Relaxed structures from a DFT study of interstitial C near the interface of nitrided SiO2 on the polar faces of 4H-SiC

They can include metastable forms and reference structures, such as a clean host or a free molecule. Learned potentials proposed many of the starting structures, and made any amorphous part.

A periodic cell (C84H3N13O62Si122), relaxed in r2SCAN:
284
Lattice="11.0972 0 0 -0.4268 11.089 0 -0.4669 -0.38 26.8402" pbc="T T T"
C 7.948 0.651 0.612
C 2.026 2.064 0.697
C 10.104 2.959 0.69
C 3.288 7.289 0.701
C 0.221 7.985 0.693
C 6.355 6.504 0.768
N 5.005 1.376 0.938
C 1.24 5.065 0.891
N 8.377 8.781 0.909
N 5.404 9.555 0.891
N 2.454 10.254 0.946
N 10.539 10.974 0.89
N 7.104 3.587 0.964
N 4.198 4.283 0.98
N 9.258 5.825 0.999
Si 9.713 1.134 1.264
Si 5.031 7.843 1.285
Si 2.002 8.559 1.347
Si 10.047 9.298 1.315
Si 7.095 9.985 1.302
Si 1.575 0.328 1.352
Si 6.675 1.883 1.391
Si 3.757 2.589 1.365
Si 0.761 3.334 1.402
Si 8.783 4.14 1.417
Si 5.846 4.77 1.436
Si 2.958 5.518 1.448
Si 8.056 7.073 1.417
Si 4.141 10.752 1.372
Si -0.146 6.262 1.455
C 1.578 0.38 3.246
C 9.682 1.142 3.19
C 4.998 7.765 3.208
C 1.999 8.5 3.241
C 10.127 9.245 3.223
C 7.126 10.014 3.218
C 6.706 1.855 3.267
C 3.711 2.59 3.262
C 0.736 3.332 3.274
C 8.837 4.084 3.287
C 5.863 4.819 3.304
C 2.892 5.564 3.31
C -0.114 6.296 3.312
C 7.987 7.052 3.29
C 4.143 10.731 3.26
Si 8.838 10.492 3.849
Si 6.276 0.134 3.896
Si 3.286 0.868 3.895
Si 0.295 1.604 3.876
Si 8.411 2.352 3.889
Si 5.424 3.088 3.911
Si 2.45 3.827 3.91
Si 10.549 4.566 3.914
Si 7.563 5.324 3.923
Si 4.591 6.058 3.916
Si 1.596 6.788 3.914
Si 9.694 7.541 3.913
Si 6.702 8.287 3.878
Si 3.717 9.002 3.874
Si 0.726 9.742 3.879
C 6.277 0.136 5.794
C 3.292 0.872 5.791
C 0.301 1.607 5.773
C 8.416 2.351 5.785
C 5.432 3.092 5.798
C 2.446 3.831 5.796
C 10.552 4.57 5.797
C 7.562 5.32 5.805
C 4.586 6.059 5.802
C 1.591 6.79 5.804
C 9.692 7.537 5.799
C 6.699 8.276 5.784
C 3.717 9.001 5.782
C 0.731 9.737 5.778
C 8.839 10.483 5.758
Si 1.583 0.371 6.401
Si 9.693 1.111 6.397
Si 6.71 1.859 6.421
Si 3.727 2.599 6.415
Si 0.736 3.334 6.407
Si 8.838 4.082 6.409
Si 5.857 4.821 6.429
Si 2.879 5.561 6.418
Si -0.124 6.304 6.414
Si 7.984 7.046 6.425
Si 4.999 7.78 6.428
Si 2.012 8.513 6.427
Si 10.121 9.259 6.414
Si 7.132 9.996 6.412
Si 4.143 10.727 6.42
C 1.587 0.366 8.283
C 9.694 1.105 8.278
C 6.711 1.863 8.312
C 3.736 2.604 8.295
C 0.739 3.337 8.291
C 8.833 4.088 8.284
C 5.853 4.821 8.318
C 2.882 5.561 8.299
C -0.128 6.308 8.292
C 7.986 7.043 8.319
C 4.996 7.776 8.32
C 2.01 8.511 8.326
C 10.123 9.26 8.31
C 7.131 9.994 8.308
C 4.143 10.727 8.318
Si -0.113 -0.105 8.939
Si 7.99 0.629 8.94
Si 5.001 1.367 8.945
Si 2.038 2.08 8.893
Si 10.098 2.838 8.872
Si 7.136 3.593 8.943
Si 1.168 5.095 8.896
Si 9.273 5.805 8.939
Si 8.416 8.772 8.946
Si 4.148 4.327 8.955
Si 6.277 6.546 8.954
Si 3.292 7.279 8.965
Si 0.296 8.022 8.957
Si 5.424 9.495 8.954
Si 2.433 10.236 8.96
C 10.092 2.837 10.722
C -0.104 -0.096 10.845
C 7.992 0.634 10.839
C 4.997 1.367 10.842
C 2.049 2.07 10.756
C 7.143 3.598 10.839
C 1.171 5.107 10.759
C 9.277 5.802 10.842
C 8.419 8.78 10.842
C 4.152 4.329 10.867
C 6.28 6.545 10.852
C 3.284 7.271 10.874
C 0.285 8.019 10.867
C 5.419 9.484 10.857
C 2.428 10.231 10.873
Si 0.737 3.336 11.163
Si 9.714 1.145 11.444
Si 8.872 4.065 11.446
Si 7.995 7.049 11.449
Si 1.594 0.396 11.51
Si 6.704 1.873 11.452
Si 3.709 2.601 11.474
Si 5.87 4.822 11.493
Si 2.849 5.542 11.503
Si -0.114 6.278 11.499
Si 4.99 7.751 11.508
Si 1.989 8.498 11.5
Si 10.123 9.282 11.485
Si 7.124 10 11.466
Si 4.145 10.727 11.473
C 0.741 3.33 12.888
C 9.731 1.173 13.342
C 6.689 1.884 13.323
C 8.005 7.059 13.315
C 3.694 2.612 13.386
C 8.908 4.052 13.364
C 5.91 4.831 13.413
C 2.83 5.505 13.445
C 4.973 7.722 13.435
C 1.973 8.491 13.386
C 10.118 9.315 13.395
C 7.116 10.01 13.354
C 4.144 10.714 13.364
C 1.597 0.419 13.503
C -0.12 6.256 13.457
Si 0.363 1.84 13.911
Si 8.413 2.361 13.931
Si 2.218 3.737 13.906
Si -0.368 4.385 13.914
Si 7.67 5.331 13.937
Si 3.689 8.988 13.945
Si 6.262 0.16 13.963
Si 3.339 0.888 14.019
Si 5.427 3.126 14.011
Si 9.684 7.587 13.969
Si 6.705 8.264 13.987
Si 8.811 10.556 13.955
Si 4.556 5.96 14.08
Si 1.576 6.74 14.101
Si 0.721 9.749 14.086
C 0.738 3.3 15.209
H 6.722 8.258 15.469
O 3.641 0.961 15.644
O 8.397 2.199 15.571
O 7.973 5.447 15.55
O 3.49 8.962 15.569
O 8.567 10.744 15.591
N 6.312 0.41 15.711
O 4.547 5.664 15.723
N 9.518 7.78 15.682
N 5.375 3.095 15.776
N 0.735 9.446 15.839
N 1.649 6.817 15.882
Si 7.938 0.763 16.203
Si 5.057 1.454 16.315
H 0.721 3.274 16.299
Si 2.139 8.464 16.319
Si 9.01 6.318 16.438
O 10.386 5.452 16.712
Si -0.624 8.787 16.72
Si 5.011 4.481 16.765
Si 0.631 6.274 17.195
O 6.135 5.165 17.729
O 0.045 7.701 17.742
O 7.966 0.891 17.781
O 8.251 6.762 17.761
O 2.606 8.469 17.845
O 4.888 1.491 17.93
O 3.93 3.908 17.878
O 9.73 9.68 17.853
Si 6.885 6.363 18.512
O 1.187 5.674 18.617
O 5.966 7.698 18.609
Si 3.989 2.556 18.796
O 0.28 0.605 18.874
O 2.498 1.971 19.03
Si 7.617 0.409 19.273
O 6.005 10.383 19.266
Si 9.975 10.445 19.254
Si 2.517 8.862 19.396
O 2.112 10.423 19.465
Si 1.711 0.715 19.639
Si 5.589 8.855 19.682
O 8.965 -0.259 19.835
O 7.438 5.875 19.943
Si 0.717 6.391 20.038
O 4.01 8.754 20.007
O 7.406 1.758 20.129
O 10.175 6.248 20.131
O 1.471 7.847 20.115
O 4.63 2.73 20.258
O -0.438 9.763 20.593
Si 8.816 5.567 20.738
O 8.925 3.937 20.804
O 6.444 8.489 21.002
O 1.361 0.812 21.235
Si 7.913 2.768 21.304
O 1.251 5.658 21.388
Si 5.142 2.631 21.79
O 6.545 3.443 21.864
Si 0.117 10.63 21.871
O 8.591 6.156 22.217
O 5.507 1.126 22.284
Si 6.585 9.197 22.435
O 7.479 10.533 22.35
O 8.672 1.931 22.466
O 3.972 3.183 22.74
O 10.442 0.041 22.811
O 1.11 9.802 22.85
O 5.112 9.657 22.914
Si 1.367 5.841 22.986
Si 8.922 0.455 23.077
Si 5.182 0.054 23.449
O 2.488 6.922 23.425
O 7.308 8.181 23.427
Si 7.75 6.633 23.49
O 1.821 4.421 23.597
O 3.603 0.159 23.672
O 6.421 5.731 23.682
O -0.011 6.337 23.673
Si 3.194 3.701 24.046
Si 1.96 10.312 24.136
O 8.645 0.398 24.686
O 5.993 0.236 24.848
O 4.19 4.732 24.793
O 8.702 6.57 24.781
O 4.646 7.343 24.805
Si 3.044 7.534 24.811
Si 5.335 5.862 24.858
O 2.574 9.06 24.936
O 8.342 3.27 25.038
Si 10.239 6.23 25.047
O 1.493 0.145 25.117
O 0.002 2.259 25.148
O 2.694 2.532 25.054
C 7.182 2.677 25.207
O 10.326 4.674 25.497
Si 7.329 0.792 25.604
Si 1.45 1.674 25.654
Si 9.877 3.141 25.749
O 2.518 6.711 26.124
O -0.255 7.334 26.095
O 6.184 5.836 26.23
H 0.858 4.724 26.648

A periodic cell (C84H3N13O62Si122, charge -2), relaxed in r2SCAN:
284
Lattice="11.0972 0 0 -0.4268 11.089 0 -0.4669 -0.38 26.8402" pbc="T T T"
C 8.023 0.688 0.576
C 2.057 2.06 0.722
C 3.314 7.286 0.747
C 0.223 7.953 0.718
C 10.173 2.929 0.833
C 6.375 6.66 0.799
C 1.215 5.074 0.901
N 8.416 8.82 0.91
N 5.432 9.592 0.899
N 10.58 10.975 0.929
N 5.041 1.401 0.956
N 4.127 4.297 0.987
Si 5.917 4.857 1.032
N 9.273 5.824 1.035
N 2.481 10.258 0.966
N 7.234 3.567 1.074
Si 9.759 1.135 1.334
Si 5.108 7.829 1.286
Si 2.028 8.553 1.35
Si 10.065 9.295 1.323
Si 7.13 10.008 1.272
Si 1.609 0.33 1.379
Si 6.736 1.923 1.376
Si 3.784 2.618 1.375
Si 0.797 3.339 1.441
Si 8.004 7.084 1.367
Si 4.182 10.774 1.385
Si 8.828 4.132 1.482
Si 2.951 5.519 1.462
Si -0.156 6.256 1.496
C 9.71 1.138 3.243
C 5.881 4.837 3.241
C 4.995 7.804 3.239
C 10.152 9.25 3.243
C 7.152 10.034 3.214
C 1.607 0.39 3.275
C 6.737 1.857 3.274
C 3.738 2.603 3.279
C 0.776 3.342 3.317
C 8.878 4.1 3.347
C 2.901 5.576 3.33
C 8.022 7.072 3.293
C 2.012 8.512 3.255
C 4.163 10.746 3.28
C -0.092 6.301 3.351
Si 6.3 0.149 3.893
Si 3.319 0.887 3.903
Si 0.326 1.615 3.898
Si 8.43 2.366 3.901
Si 5.464 3.139 3.866
Si 2.486 3.841 3.923
Si 10.578 4.575 3.946
Si 7.552 5.339 3.887
Si 4.636 6.059 3.874
Si 1.619 6.799 3.924
Si 9.705 7.543 3.918
Si 6.718 8.291 3.857
Si 3.735 9.014 3.882
Si 0.746 9.749 3.888
Si 8.857 10.49 3.86
C 6.297 0.143 5.806
C 3.312 0.884 5.809
C 0.323 1.616 5.8
C 8.436 2.358 5.806
C 5.456 3.102 5.793
C 2.471 3.842 5.818
C 10.579 4.579 5.832
C 7.58 5.333 5.806
C 4.604 6.07 5.8
C 1.611 6.803 5.824
C 9.715 7.546 5.819
C 6.718 8.289 5.788
C 3.727 9.018 5.803
C 0.749 9.748 5.796
C 8.858 10.488 5.778
Si 1.605 0.381 6.406
Si 9.71 1.118 6.401
Si 6.724 1.871 6.413
Si 3.758 2.612 6.41
Si 0.762 3.345 6.418
Si 8.852 4.097 6.403
Si 5.876 4.833 6.408
Si 2.906 5.574 6.413
Si -0.103 6.316 6.421
Si 7.999 7.053 6.413
Si 5.015 7.788 6.412
Si 2.03 8.524 6.432
Si 10.139 9.265 6.419
Si 7.148 10.002 6.41
Si 4.162 10.738 6.42
C 1.605 0.373 8.298
C 9.71 1.112 8.292
C 6.727 1.87 8.32
C 3.755 2.611 8.305
C 0.757 3.344 8.311
C 8.848 4.097 8.293
C 5.869 4.829 8.32
C 2.899 5.57 8.309
C -0.112 6.317 8.309
C 8.001 7.051 8.325
C 5.012 7.784 8.323
C 2.024 8.52 8.342
C 10.139 9.269 8.325
C 7.147 10.001 8.318
C 4.16 10.736 8.33
Si -0.097 -0.098 8.942
Si 8.005 0.636 8.938
Si 5.018 1.375 8.944
Si 2.056 2.088 8.895
Si 10.112 2.847 8.874
Si 7.15 3.602 8.937
Si 4.167 4.336 8.948
Si 1.185 5.103 8.899
Si 9.286 5.812 8.937
Si 6.292 6.553 8.945
Si 8.431 8.777 8.945
Si 3.309 7.287 8.961
Si 0.311 8.03 8.961
Si 5.44 9.5 8.95
Si 2.45 10.243 8.961
C 10.103 2.843 10.733
C 8.006 0.639 10.846
C 5.011 1.372 10.849
C 2.062 2.075 10.765
C 7.156 3.604 10.844
C 1.183 5.113 10.769
C 8.433 8.784 10.849
C -0.092 -0.09 10.857
C 4.164 4.335 10.869
C 9.288 5.807 10.851
C 6.292 6.551 10.853
C 3.297 7.277 10.879
C 0.296 8.024 10.879
C 5.432 9.489 10.861
C 2.441 10.235 10.883
Si 0.749 3.341 11.164
Si 9.725 1.15 11.448
Si 6.718 1.879 11.449
Si 8.881 4.07 11.448
Si 8.006 7.053 11.446
Si 1.606 0.401 11.509
Si 3.722 2.607 11.468
Si 5.882 4.828 11.484
Si 2.862 5.547 11.497
Si -0.105 6.283 11.498
Si 5.003 7.757 11.502
Si 2.002 8.502 11.499
Si 10.135 9.287 11.487
Si 7.138 10.004 11.463
Si 4.158 10.731 11.469
C 0.748 3.333 12.893
C 6.701 1.887 13.324
C 8.012 7.062 13.317
C 9.741 1.176 13.355
C 3.704 2.615 13.383
C 8.915 4.055 13.379
C 5.918 4.835 13.406
C 2.839 5.508 13.443
C 4.983 7.727 13.433
C 1.982 8.49 13.391
C 10.127 9.317 13.405
C 7.128 10.012 13.356
C 4.153 10.714 13.365
C 1.605 0.421 13.508
C -0.116 6.258 13.462
Si 0.374 1.844 13.915
Si 8.421 2.362 13.945
Si 2.229 3.741 13.904
Si -0.36 4.388 13.918
Si 7.673 5.336 13.937
Si 3.698 8.987 13.945
Si 6.273 0.161 13.953
Si 3.347 0.89 14.008
Si 5.438 3.129 13.996
Si 9.688 7.588 13.973
Si 6.713 8.268 13.985
Si 8.82 10.559 13.962
Si 4.565 5.965 14.067
Si 1.579 6.736 14.096
Si 0.732 9.749 14.087
C 0.752 3.306 15.215
H 6.726 8.263 15.467
O 3.647 0.965 15.634
O 8.399 2.192 15.589
O 7.947 5.464 15.557
O 3.498 8.945 15.572
O 8.57 10.742 15.603
N 6.318 0.403 15.699
O 4.557 5.673 15.71
N 9.506 7.789 15.688
N 5.392 3.097 15.76
N 0.747 9.434 15.841
N 1.637 6.798 15.88
Si 7.934 0.754 16.216
Si 5.069 1.454 16.288
H 0.739 3.281 16.304
Si 2.144 8.438 16.311
Si 8.98 6.335 16.449
Si 5.017 4.484 16.74
O 10.351 5.456 16.71
Si -0.618 8.789 16.716
Si 0.607 6.262 17.191
O 6.121 5.164 17.725
O 0.03 7.692 17.737
O 7.919 0.865 17.797
O 3.916 3.906 17.826
O 8.212 6.777 17.771
O 2.614 8.406 17.836
O 9.763 9.696 17.85
O 4.9 1.481 17.896
Si 6.857 6.352 18.537
O 1.13 5.661 18.624
Si 3.991 2.553 18.736
O 5.928 7.676 18.672
O 0.261 0.655 18.856
O 2.498 1.976 18.944
Si 7.608 0.382 19.305
O 6.009 10.34 19.326
O 2.072 10.417 19.348
Si 9.999 10.467 19.251
Si 2.469 8.849 19.37
Si 1.716 0.73 19.576
Si 5.537 8.83 19.75
O 8.981 -0.272 19.814
O 7.393 5.821 19.954
Si 0.624 6.399 20.03
O 3.945 8.77 20.021
O 10.079 6.212 20.104
O 1.403 7.851 20.079
O 7.401 1.727 20.164
O 4.664 2.719 20.171
O -0.375 9.806 20.577
Si 8.751 5.531 20.795
O 8.829 3.901 20.931
O 6.296 8.423 21.107
O 1.443 0.844 21.177
Si 7.834 2.699 21.407
O 1.111 5.707 21.395
Si 5.038 2.5 21.732
O 6.427 3.327 21.943
Si 0.214 10.671 21.854
O 5.436 0.984 22.159
O 8.541 6.173 22.246
O 7.569 10.417 22.213
O 8.589 1.824 22.542
O 3.699 2.841 22.547
Si 6.602 9.162 22.505
O 10.51 0.081 22.74
O 1.248 9.894 22.825
Si 8.957 0.322 23.048
Si 1.158 5.736 23.014
O 5.228 9.693 23.151
O 1.514 4.202 23.371
Si 5.284 0.129 23.535
Si 7.681 6.587 23.545
O 2.216 6.846 23.516
O 7.332 8.152 23.482
O 6.367 5.68 23.644
O -0.222 6.125 23.747
Si 2.944 3.566 23.778
O 3.732 0.162 23.906
O 3.854 4.846 24.038
Si 2.043 10.303 24.199
O 8.706 -0.022 24.616
Si 5.125 5.621 24.698
O 4.574 7.18 24.731
O 6.22 0.629 24.753
Si 2.978 7.424 24.822
O 8.554 6.469 24.88
O 2.579 8.98 24.925
O 2.577 2.548 24.985
O 1.523 0.1 25.152
O -0.068 2.104 25.227
Si 10.066 6.024 25.154
O 5.629 3.182 25.349
O 8.291 2.308 25.367
O 9.979 4.43 25.477
Si 7.632 0.805 25.552
Si 1.424 1.636 25.691
Si 9.737 2.873 25.858
C 5.453 4.23 25.959
O -0.323 7.136 26.14
O 2.514 6.646 26.172
H 0.805 4.708 26.652

A periodic cell (C84H3N13O62Si122, charge -2), relaxed in r2SCAN:
284
Lattice="11.0972 0 0 -0.4268 11.089 0 -0.4669 -0.38 26.8402" pbc="T T T"
C 7.957 0.647 0.593
C 2.013 2.074 0.691
C 10.089 2.968 0.7
C 3.285 7.301 0.707
C 0.218 7.994 0.694
C 6.348 6.528 0.775
N 4.993 1.391 0.917
C 1.234 5.073 0.895
N 8.377 8.78 0.905
N 5.404 9.571 0.896
N 2.451 10.261 0.939
N 10.546 10.977 0.885
N 7.101 3.642 1.008
N 4.198 4.297 0.985
N 9.261 5.842 0.998
Si 1.571 0.338 1.348
Si 9.696 1.129 1.253
Si 6.688 1.909 1.31
Si 5.031 7.864 1.288
Si 1.997 8.572 1.341
Si 10.039 9.31 1.312
Si 7.112 10.008 1.3
Si 3.751 2.596 1.355
Si 0.741 3.338 1.395
Si 8.768 4.157 1.409
Si 2.955 5.525 1.447
Si 8.056 7.083 1.415
Si 4.14 10.776 1.363
Si 5.851 4.793 1.454
Si -0.152 6.271 1.453
C 1.572 0.391 3.246
C 9.676 1.15 3.188
C 6.701 1.867 3.234
C 4.99 7.774 3.211
C 1.994 8.512 3.24
C 10.121 9.253 3.224
C 7.119 10.021 3.219
C 3.705 2.601 3.259
C 0.735 3.341 3.272
C 8.838 4.098 3.289
C 5.849 4.835 3.321
C 2.882 5.577 3.311
C -0.121 6.306 3.313
C 7.977 7.062 3.294
C 4.138 10.745 3.255
Si 8.83 10.505 3.832
Si 6.275 0.15 3.875
Si 3.282 0.88 3.88
Si 0.284 1.616 3.866
Si 8.404 2.362 3.871
Si 5.423 3.096 3.896
Si 2.446 3.837 3.9
Si 10.545 4.569 3.91
Si 7.557 5.33 3.912
Si 4.581 6.068 3.915
Si 1.59 6.798 3.907
Si 9.687 7.55 3.905
Si 6.693 8.302 3.874
Si 3.717 9.016 3.867
Si 0.718 9.753 3.871
C 6.275 0.146 5.786
C 3.288 0.88 5.787
C 0.298 1.615 5.772
C 8.411 2.357 5.778
C 5.429 3.098 5.793
C 2.444 3.839 5.794
C 10.551 4.578 5.799
C 7.559 5.327 5.805
C 4.579 6.07 5.806
C 1.587 6.799 5.803
C 9.688 7.543 5.799
C 6.694 8.281 5.785
C 3.713 9.01 5.781
C 0.728 9.744 5.776
C 8.836 10.489 5.755
Si 1.579 0.38 6.391
Si 9.689 1.118 6.386
Si 6.707 1.867 6.41
Si 3.725 2.607 6.405
Si 0.734 3.341 6.399
Si 8.835 4.088 6.399
Si 5.852 4.828 6.419
Si 2.874 5.568 6.412
Si -0.127 6.31 6.408
Si 7.978 7.052 6.418
Si 4.995 7.789 6.423
Si 2.009 8.521 6.417
Si 10.116 9.267 6.405
Si 7.128 10.004 6.4
Si 4.142 10.738 6.409
C 1.584 0.373 8.281
C 9.69 1.112 8.275
C 6.707 1.871 8.311
C 3.732 2.611 8.293
C 0.736 3.343 8.29
C 8.83 4.096 8.281
C 5.849 4.828 8.316
C 2.877 5.569 8.3
C -0.132 6.315 8.293
C 7.982 7.051 8.319
C 4.992 7.784 8.321
C 2.006 8.519 8.324
C 10.12 9.267 8.308
C 7.127 10.002 8.305
C 4.14 10.735 8.315
Si -0.117 -0.097 8.932
Si 7.987 0.636 8.933
Si 4.998 1.375 8.939
Si 2.034 2.087 8.888
Si 10.095 2.845 8.866
Si 7.133 3.601 8.938
Si 4.145 4.334 8.949
Si 1.164 5.101 8.892
Si 9.269 5.812 8.934
Si 6.273 6.553 8.948
Si 8.412 8.78 8.939
Si 5.421 9.504 8.948
Si 3.288 7.287 8.959
Si 0.293 8.03 8.951
Si 2.43 10.243 8.954
C 10.09 2.845 10.721
C -0.107 -0.088 10.843
C 7.989 0.641 10.837
C 4.996 1.376 10.84
C 2.045 2.079 10.754
C 7.14 3.607 10.839
C 1.167 5.115 10.761
C 9.275 5.81 10.841
C 8.415 8.787 10.839
C 4.149 4.336 10.866
C 6.277 6.553 10.85
C 3.281 7.279 10.873
C 0.283 8.028 10.866
C 5.415 9.493 10.856
C 2.425 10.237 10.87
Si 0.734 3.343 11.161
Si 9.71 1.153 11.439
Si 6.702 1.881 11.447
Si 8.867 4.072 11.441
Si 7.993 7.055 11.443
Si 1.596 0.404 11.505
Si 3.704 2.605 11.47
Si 5.867 4.829 11.489
Si 2.847 5.549 11.499
Si -0.118 6.287 11.493
Si 4.986 7.758 11.503
Si 1.986 8.506 11.494
Si 10.12 9.289 11.479
Si 7.122 10.008 11.459
Si 4.139 10.737 11.469
C 0.737 3.332 12.889
C 9.726 1.178 13.339
C 6.683 1.887 13.322
C 8 7.064 13.312
C 3.689 2.617 13.385
C 8.905 4.056 13.363
C 5.905 4.833 13.414
C 2.826 5.509 13.443
C 4.969 7.724 13.434
C 1.969 8.495 13.386
C 10.115 9.319 13.394
C 7.112 10.014 13.351
C 4.14 10.717 13.363
C 1.593 0.423 13.5
C -0.123 6.258 13.456
Si 0.358 1.839 13.914
Si 8.409 2.365 13.926
Si 2.215 3.741 13.905
Si -0.371 4.387 13.911
Si 7.666 5.335 13.929
Si 3.688 8.991 13.94
Si 8.808 10.561 13.948
Si 6.256 0.161 13.958
Si 3.335 0.891 14.008
Si 5.421 3.127 14.007
Si 9.681 7.59 13.958
Si 6.7 8.269 13.983
Si 4.551 5.962 14.077
Si 1.572 6.742 14.095
Si 0.716 9.756 14.08
C 0.735 3.299 15.211
O 7.972 5.449 15.546
H 6.719 8.26 15.465
O 3.633 0.96 15.641
O 8.388 2.202 15.569
O 3.489 8.962 15.567
O 8.557 10.747 15.588
N 6.304 0.409 15.709
O 4.54 5.661 15.725
N 9.519 7.779 15.675
N 5.368 3.092 15.776
N 0.733 9.448 15.836
N 1.645 6.819 15.881
Si 7.929 0.765 16.199
Si 5.048 1.453 16.312
H 0.718 3.275 16.3
Si 2.135 8.466 16.311
Si 9.01 6.32 16.429
O 10.383 5.453 16.715
Si -0.624 8.787 16.71
Si 5.007 4.476 16.764
Si 0.627 6.277 17.194
O 6.141 5.159 17.718
O 0.039 7.704 17.74
O 7.957 0.891 17.777
O 8.254 6.762 17.754
O 2.596 8.479 17.84
O 9.726 9.682 17.837
O 4.883 1.485 17.928
O 3.94 3.903 17.893
Si 6.89 6.355 18.504
O 1.181 5.676 18.617
O 5.968 7.688 18.591
Si 4 2.55 18.814
O 0.298 0.593 18.853
O 2.503 1.97 19.04
Si 9.984 10.441 19.24
Si 7.622 0.408 19.275
O 6.015 10.372 19.261
Si 2.52 8.86 19.395
O 2.129 10.424 19.478
Si 1.715 0.711 19.645
Si 5.598 8.843 19.674
O 8.977 -0.257 19.818
O 7.44 5.855 19.929
Si 0.709 6.39 20.043
O 4.017 8.738 19.988
O 7.415 1.757 20.126
O 10.167 6.242 20.129
O 1.471 7.844 20.108
O 4.641 2.711 20.273
O -0.427 9.751 20.569
Si 8.81 5.556 20.748
O 8.929 3.929 20.819
O 6.455 8.458 20.982
O 1.339 0.808 21.23
Si 7.924 2.748 21.326
O 1.243 5.663 21.39
Si 5.153 2.617 21.819
O 6.552 3.436 21.855
Si 0.104 10.614 21.867
O 8.571 6.166 22.211
O 5.508 1.108 22.291
O 7.459 10.521 22.304
O 8.703 1.891 22.446
Si 6.567 9.188 22.415
O 3.965 3.181 22.736
O 10.418 -0.008 22.79
O 5.074 9.64 22.832
O 1.108 9.793 22.835
Si 1.353 5.842 22.996
Si 8.899 0.416 23.093
O 2.467 6.93 23.425
O 7.282 8.177 23.417
Si 5.175 0.021 23.451
Si 7.734 6.631 23.497
O 3.589 0.155 23.64
O 1.817 4.419 23.579
O 6.409 5.727 23.681
O -0.029 6.337 23.669
Si 3.185 3.695 24.049
Si 1.948 10.321 24.13
O 8.637 0.257 24.682
O 4.168 4.74 24.785
O 8.695 6.582 24.776
O 4.637 7.343 24.775
Si 3.038 7.541 24.809
O 5.965 0.071 24.857
Si 5.322 5.859 24.861
O 2.565 9.068 24.925
O 2.661 2.531 25.043
O 8.323 3.244 25.044
O 1.472 0.157 25.092
C 7.114 2.536 25.056
Si 10.227 6.222 25.057
O -0.042 2.26 25.157
Si 7.29 0.792 25.538
O 10.325 4.674 25.492
Si 1.405 1.685 25.652
Si 9.797 3.146 25.739
O 2.519 6.723 26.122
O -0.263 7.34 26.09
O 6.16 5.854 26.232
H 0.84 4.725 26.65
